DFT results

HSE12 predicts that the (010) surface plane of Ru₂Ag₃LiO₆ (#12) (8.9 Å film) (remark: doubtful: this k-mesh is coarse for a metal) has a work function φ of 4.65 eV. r2SCAN+rVV10 predicts that the (0001) surface plane of Ni₇Fe₂ (#162) (12.0 Å film) has a magnetic moment of 1.24 μB/atom. r²SCAN gives the point defect Ga_Zn (site 2 of 4) in ordered ZnS₀.₇₅Se₀.₂₅ (#26) (1 in 16) an energy of substitution of 1.81 eV. MGGAC predicts that the (100) surface plane of Ru₂CaAs₂ (#139) (4.2 Å film) has a work function φ of 4.34 eV.